DFT results

Compound	Space group	Theory	Result
NiP3O9	P-1	r2SCAN+U	nearest neighbours (P–O) 1.47 Å; nearest neighbours (Ni–O) 1.99 Å
Ni5(PO4)4	P-1	r2SCAN+U	nearest neighbours (P–O) 1.49 Å; nearest neighbours (Ni–O) 1.93 Å
FeAlGe	P4/nmm	r2SCAN meta-GGA	nearest neighbours (Fe–Ge) 2.47 Å; nearest neighbours (Fe–Al) 2.52 Å
Y₃Pd₅Al	Imma	r2SCAN meta-GGA	nearest neighbours (Pd–Al) 2.47 Å; nearest neighbours (Y–Pd) 2.85 Å
InTi₄Se₈	R3̄m	r2SCAN+rVV10	nearest neighbours (Ti–Se) 2.56 Å; nearest neighbours (In–Se) 2.87 Å
Ag2MnSnSe4	Pmn21	r2SCAN+rVV10	nearest neighbours (Mn–Se) 2.50 Å; nearest neighbours (Sn–Se) 2.54 Å; nearest neighbours (Ag–Se) 2.60 Å
MgMnCl₄	R3̄m	r2SCAN+U+rVV10	nearest neighbours (Mg–Cl) 2.51 Å; nearest neighbours (Mn–Cl) 2.54 Å
Sc₂Pd₄CuSn	R3̄m	r2SCAN meta-GGA	nearest neighbours (Sc–Pd) 2.66 Å; nearest neighbours (Pd–Cu) 2.71 Å; nearest neighbours (Pd–Sn) 2.79 Å
KIn5Br6	C2/m	r2SCAN+rVV10	nearest neighbours (K–Br) 3.22 Å; nearest neighbours (In–Br) 3.24 Å
C₁₅H₉BrMnN₃O₃	P1̄	r2SCAN+rVV10	nearest neighbours (N–H) 1.03 Å; nearest neighbours (C–H) 1.08 Å; nearest neighbours (C–O) 1.15 Å; nearest neighbours (C–N) 1.33 Å; nearest neighbours (Mn–C) 1.78 Å; nearest neighbours (H–Br) 2.27 Å
Sr₂Ag₄In₃Sn	P4̄m2	r2SCAN meta-GGA	nearest neighbours (Ag–In) 2.73 Å; nearest neighbours (Ag–Sn) 2.84 Å; nearest neighbours (Sr–Ag) 3.59 Å
Y₂Cu	Pnma	r2SCAN meta-GGA	nearest neighbours (Y–Cu) 2.76 Å
LiAgZnF₄	Imma	r2SCAN meta-GGA	nearest neighbours (Li–F) 1.98 Å; nearest neighbours (Zn–F) 2.01 Å; nearest neighbours (Ag–F) 2.23 Å
Rb₂EuNb₂O₇	I4/mmm	r2SCAN meta-GGA	nearest neighbours (Nb–O) 1.85 Å; nearest neighbours (Eu–O) 2.73 Å; nearest neighbours (Rb–O) 2.86 Å
NaAg2LaCl6	R-3	r2SCAN+rVV10	nearest neighbours (Ag–Cl) 2.67 Å; nearest neighbours (Na–Cl) 2.75 Å; nearest neighbours (La–Cl) 2.80 Å
LiHgAs	Fddd	r2SCAN meta-GGA	nearest neighbours (Hg–As) 2.50 Å; nearest neighbours (Li–As) 2.71 Å
In12Sn6Bi	R-3m	r2SCAN meta-GGA	nearest neighbours (In–Sn) 3.08 Å; nearest neighbours (In–Bi) 3.14 Å
NaIn₂PuBr₆	R3	r2SCAN+rVV10	nearest neighbours (Pu–Br) 2.85 Å; nearest neighbours (Na–Br) 2.87 Å; nearest neighbours (In–Br) 3.31 Å
Nb₃TeI₆Br	P3m1	r2SCAN+rVV10	nearest neighbours (Nb–Te) 2.70 Å; nearest neighbours (Nb–I) 2.75 Å; nearest neighbours (Nb–Br) 2.93 Å
LiBaGe₂	Pnma	r2SCAN meta-GGA	nearest neighbours (Ge–Ge) 2.47 Å; nearest neighbours (Li–Ge) 2.74 Å; nearest neighbours (Ba–Ge) 3.39 Å
Ag₃TaS₄	P4̄3m	r2SCAN+rVV10	nearest neighbours (Ta–S) 2.33 Å; nearest neighbours (Ag–S) 2.53 Å
TiNbGe₂Sb₂	P4mm	r2SCAN meta-GGA	nearest neighbours (Ge–Ge) 2.63 Å; nearest neighbours (Ti–Ge) 2.74 Å; nearest neighbours (Nb–Ge) 2.76 Å; nearest neighbours (Ti–Sb) 2.85 Å; nearest neighbours (Nb–Sb) 2.88 Å
K₂IrTe₃O₁₂	C2/m	r2SCAN meta-GGA	nearest neighbours (Te–O) 1.87 Å; nearest neighbours (Ir–O) 1.97 Å; nearest neighbours (K–O) 2.86 Å
Hf₂Pt₉Ga	P4/mmm	r2SCAN meta-GGA	nearest neighbours (Pt–Ga) 2.79 Å; nearest neighbours (Pt–Pt) 2.79 Å; nearest neighbours (Hf–Pt) 2.80 Å